According to GW (G0W0@HSE06), kesterite-type copper magnesium tin selenide has a calculated minimum direct band gap of 1.28 eV, a calculated SOC-corrected band gap of 1.25 eV and a calculated E_g^dir (with SOC) of 1.25 eV. According to r²SCAN, Ta2Ru3Sn in Pmmm has a Bader volume averaged over Ta sites of 13.3 Å3, a Bader volume averaged over Ru sites of 17.8 Å3 and a Bader volume averaged over Sn sites of 15.9 Å3. At the r²SCAN level, Sc2CuAuC in P4/mmm shows an EFG V_zz (Au) of -8.09 ×10²¹ V/m², an EFG asymmetry parameter η at the Au site of 0.00, an unsigned quadrupole coupling constant (QCC) of Au of 107 MHz and a max. NQR freq. (Au) of 53.5 MHz. According to r²SCAN+rVV10 with HSE06 band edges, the PbS (100) (Fm-3m)/BaZrN2 (001) (P4/nmm) heterojunction (remark: this method missed its lab check) has a conduction band offset E_c(PbS) − E_c(BaZrN2) of -0.69 eV. At the GW (G0W0@HSE06) level, LiNbO3-type PbZnO3 in R3c shows a calculated E_g of 1.75 eV. According to r²SCAN, Sm5Ga3 in P4/ncc has a formation energy of -0.56 eV atom⁻¹. At the r²SCAN level, BaHfGe2O7 in C2 shows an rms vibrational amplitude of barium along a single axis at T = 0 K of 0.037 Å, an rms vibrational amplitude of hafnium along a single axis at T = 0 K of 0.028 Å, an rms vibrational amplitude of germanium along a single axis at T = 0 K of 0.034 Å and an rms vibrational amplitude of oxygen along a single axis at T = 0 K of 0.059 Å. At the r²SCAN level, Sc2Cu3Au in P4mm shows an EFG V_zz (Au) of -17.4 ×10²¹ V/m², an EFG asymmetry parameter η at the Au site of 0.00, an unsigned quadrupole coupling constant (QCC) of Au of 230 MHz and a max. NQR freq. (Au) of 115 MHz.